* HfPt2S6 (hafnium platinum sulfide) (C2/m): HSE12s calculated band gap 1.67 eV
* VHfTaS6 (vanadium hafnium tantalum sulfide) (R-3), R-3 ordered phase, 100% dissimilar pairs: SevenNet-0 (machine-learned potential) (remark: doubtful: it includes the strain energy of another functional's geometry) ΔE vs. R3 order 0.284 meV per atom
* BaYCu2Ge2 (barium yttrium copper germanide) (P-3m1): HSE03 DOS near EF (about ±0.2 eV) 0.385 states/eV per atom
* Sr2HgPBi (P21/m): MACE-MPA-0 (machine-learned potential) ΔHf -0.77 eV per atom
* ZrAu2Al intermetallic (P63/mmc), (0001) biaxial strain, ε = -2.4%: LDA V/N 17.4 Å³ per atom
* CaSc2FeO6 (calcium scandium iron oxide) (R-3): HSE calculated band gap 3.01 eV
* Pb5SnS5Se (Pm): MS-PBEl (remark: doubtful: the gap is so narrow that the bands may be inverted) hole effective mass mh* harmonically averaged over directions 0.118 m₀
* SnGe4S3Te2 (R3m), (0001) biaxial strain, ε∥ = +2.4%, ε⊥ = 0: r²SCAN electron effective mass m* 0.27 m₀
* Co2NiCu4 intermetallic (P1), same cell size and shape as Co2PtCu4: r²SCAN total magnetic moment per atom 0.60 μB/atom
* MgHg3Se2Te2 (Cmmm): MACE-MPA-0 (machine-learned potential) V/N 27.0 Å³ per atom
* MgGdPd4In2 intermetallic (R-3m): mBEEF total magnetic moment per atom 0.90 μB/atom
* GaB2N2P (P3m1): GGA-PBEsol V/N 9.7 Å³ per atom